Calculated properties

Formula & Theory & Energy from the start [eV] \\
\hline
HfO2: monoclinic HfO2 with 1 Al and 1 N added, and 1 Hf and 2 O removed, in charge state −2, structure bda3d6 & PBEsol & -0.10 \\
Si: the Si(001) surface with 2 B and 4 H added, structure 71994a & PBEsol & -3.85 \\
Ru: the Ru(0001) surface with 1 F and 2 Ru added, structure 1f4048 & PBEsol & -0.54 \\
Al2O3: α-Al2O3 with 1 Al and 1 H added, in charge state +2, structure 5631b4 & r2SCAN & -0.44 \\
MgO: MgO with 1 C, 1 O and 3 H added, and 1 Mg removed, in charge state +1, structure 0f4af7 & r2SCAN & 0.03 \\
GaN: GaN with 1 In, 2 N and 1 Si added, and 2 Ga removed, in charge state +1, structure 42f30b & r2SCAN & -0.63 \\
SiO2: α-quartz with 1 Al, 1 C and 3 H added, and 2 Si removed, in charge state −1, structure 15093f & PBEsol & 0.17 \\
SiC: 4H-SiC with 1 B, 2 C and 1 O added, and 1 Si removed, in charge state −1, structure cf2124 & PBEsol & 1.01 \\
Cu: the Cu(111) surface with 2 Cu and 1 Si added, structure a31a79 & PBEsol & -0.25 \\
TiN: the TiN(001) surface with 2 O, 1 W and 3 H added, structure 7d3f46 & r2SCAN & -0.25 \\
WSe2: monolayer WSe2 with 2 O added and 1 Se removed, structure 64de3f & PBEsol & -0.22 \\
In2O3: In2O3 with 4 O added, in charge state −2, structure 2bbfd9 & PBEsol & -0.43 \\